First-principles data

## Cs2TiSb2 in Ibam, neutral Sb vacancy, 30-atom cell, from the pure elements
HSE06 hybrid DFT results
remark: doubtful: it includes the strain energy of another functional's geometry
formation energy: 2.3 eV

## AlZn3Sc4 in R-3m, (11-20)-oriented surface, 7.0 Å film
HSE12 results
work function: 4.0 eV

## ordered Sr2Ir2GaSi0.5Ge0.5 in I4mm
GGA-PBEsol results
formation energy: -0.6 eV per atom

## Ba2MgP2 in Cmc21, (100) surface, 6.6 Å film
HSE06 hybrid DFT results
surface energy: 0.9 J/m²

## Bi2CaO4 in Fdd2, (010)-oriented surface, 11.9 Å film
GGA-PBEsol results
electron affinity: 2.0 eV

## Hf2S3 in C2/m, (010) surface, 15.9 Å film
MACE-MPA-0 (machine-learned potential) results
surface energy: 0.5 J/m²

## RuZr6Te2 in P-62m
DFT-LDA results
density of states within about 0.4 eV of the Fermi level: 0.810 states/eV per atom

## D019 AlLa3, (0001)-oriented surface, 8.1 Å film
GGA-PBEsol results
surface energy: 0.9 J/m²

## AlAg2KF6 in R-3, Cs replacing K, 1 in 4
PET-OMat-S (machine-learned potential) results
substitution energy: 0.3 eV

## Ca2H3Cl in P-3m1
GGA-PBEsol results
elastic constant C44: 32.81 GPa
Poisson's ratio (Hill average): 0.230
longitudinal speed of sound in a polycrystal: 6.125 km/s
transverse speed of sound in a polycrystal: 3.627 km/s
elastic Debye temperature: 502.3 K

## ordered CoPtNi2Si1.5Ge0.5 in I4mm
SOGGA results
remark: doubtful: it includes the strain energy of another functional's geometry
energy of mixing from CoPtNi2Ge2 and CoPtNi2Si2 in the P4mm structure: 1.151 meV/atom

## MoNb2Ti in Fm-3m, (110)-oriented surface, 6.8 Å film
r2SCAN meta-GGA results
density of states within about 0.2 eV of the Fermi level: 1.368 states/eV per atom

## BiSbSeTe2 in R-3m
HISS+SOC results
remark: doubtful: the gap is so narrow that the bands may be crossed or inverted
calculated band gap: 0.1 eV

## GaCdSbTe in R3m, (11-20)-oriented surface, 6.6 Å film
r2SCAN+D3(BJ) results
electron affinity: 4.4 eV

## Sr2NiCu in R3m, (11-20) surface, 4.2 Å film
BEEF-vdW results
density of states within about 0.2 eV of the Fermi level: 0.772 states/eV per atom

## ordered K0.5Na0.5MgBi in P4mm, neutral K vacancy defect, 24-atom cell, from the pure elements
r2SCAN meta-GGA results
formation energy: 2.0 eV

## CsHf2Br9 in P2/c, Se substituting for Br (site 2 of 5), 1 in 36
vdW-DF-cx results
remark: doubtful: it includes the strain energy of another functional's geometry
substitution energy: 2.9 eV

## GaIn5As2Sb4 in C2, (100)-oriented surface, 13.4 Å film
DFT-LDA results
remark: doubtful: the gap is so narrow that the bands may be crossed or inverted
calculated smallest direct gap: 0.088 eV

## Al3Rh2Mn in P4/mmm, (110)-oriented surface, 8.3 Å film
HSE06 hybrid DFT results
calculated band gap: 0.0 eV

## InAlSbAs in P3m1, (11-20) surface, 8.6 Å film
HISS results
electron affinity: 3.6 eV

## NbOBrI2 in C2, neutral Br vacancy, 30-atom cell
PBE0 results
remark: doubtful: differences from other cells or methods may come from unequal k-meshes, smearings or other settings
largest spin moment on one atom: 0.396 μB

## D03 AlV3, (110)-oriented surface, 8.5 Å film
MS-PBEl results
calculated band gap: 0.0 eV
measured: bulk AlV3 (A15, Pm-3n): band gap 0 eV (a metal, no gap)

## Pd4Pt5Rh in P4/mmm, (110)-oriented surface, 3.9 Å film
GGA-PBEsol results
density of states within about 0.2 eV of the Fermi level: 1.686 states/eV per atom

## Ta2Mo in P4/mmm
MACE-MPA-0 (machine-learned potential) results
elastic constant C44: 44.74 GPa
Poisson's ratio (Hill average): 0.382
longitudinal speed of sound in a polycrystal: 4.766 km/s
transverse speed of sound in a polycrystal: 2.086 km/s
elastic Debye temperature: 270.9 K